{"formula": "Sr2CaAmO6", "sg": "P21/c", "xc": "r²SCAN", "other spins edge below the valence band top [eV]": 0.86, "other spins edge above the conduction band bottom [eV]": 1.45}
{"formula": "C10H16N6NiO6", "sg": "P21/c", "xc": "r²SCAN+rVV10", "other spins edge below the valence band top [eV]": 0.88, "other spins edge above the conduction band bottom [eV]": 0.07}
{"formula": "Na6Hg3F14", "sg": "P3", "xc": "r²SCAN", "other spins edge below the valence band top [eV]": 0.01, "other spins edge above the conduction band bottom [eV]": 2.86}
{"formula": "AgF12Rb6", "sg": "R-3", "xc": "r²SCAN", "other spins edge below the valence band top [eV]": 0.92, "other spins edge above the conduction band bottom [eV]": 1.04}
{"formula": "NaTl2CrBr6", "sg": "P21/c", "xc": "r²SCAN+U+rVV10", "other spins edge below the valence band top [eV]": 0.05, "other spins edge above the conduction band bottom [eV]": 1.55}
{"formula": "Cu2NbO24P6V3", "sg": "P1", "xc": "r²SCAN+U", "other spins edge below the valence band top [eV]": 1.08, "other spins edge above the conduction band bottom [eV]": 1.78}
{"formula": "HgI6K2U", "sg": "R3", "xc": "r²SCAN+U", "other spins edge below the valence band top [eV]": 0.21, "other spins edge above the conduction band bottom [eV]": 1.13}
{"formula": "VPO4", "sg": "Cc", "xc": "r²SCAN+U", "other spins edge below the valence band top [eV]": 1.53, "other spins edge above the conduction band bottom [eV]": 1.22}
{"formula": "Cl6Cs2KPu", "sg": "P21/c", "xc": "r²SCAN+U", "other spins edge below the valence band top [eV]": 1.99, "other spins edge above the conduction band bottom [eV]": 1.68}
{"formula": "O24VZr11", "sg": "Pmm2", "xc": "r²SCAN+U", "other spins edge below the valence band top [eV]": 1.25, "other spins edge above the conduction band bottom [eV]": 0.83}
{"formula": "NiSb3(PO4)6", "sg": "R3", "xc": "r²SCAN+U", "other spins edge below the valence band top [eV]": 0.00, "other spins edge above the conduction band bottom [eV]": 2.68}
{"formula": "Na3CePu3S8", "sg": "R-3m", "xc": "r²SCAN+rVV10", "other spins edge below the valence band top [eV]": 1.48, "other spins edge above the conduction band bottom [eV]": 0.27}
{"formula": "Na2CaUCl8", "sg": "P2/m", "xc": "r²SCAN+U", "other spins edge below the valence band top [eV]": 0.51, "other spins edge above the conduction band bottom [eV]": 0.93}
{"formula": "Ba3Mo2O18P4", "sg": "P-1", "xc": "r²SCAN+U", "other spins edge below the valence band top [eV]": 1.06, "other spins edge above the conduction band bottom [eV]": 0.60}
{"formula": "Cl6KLi2U", "sg": "C2/c", "xc": "r²SCAN+U", "other spins edge below the valence band top [eV]": 3.07, "other spins edge above the conduction band bottom [eV]": 0.39}
{"formula": "Ba6Mn2Na2O17Ta2", "sg": "P-3m1", "xc": "r²SCAN+U", "other spins edge below the valence band top [eV]": 0.05, "other spins edge above the conduction band bottom [eV]": 0.74}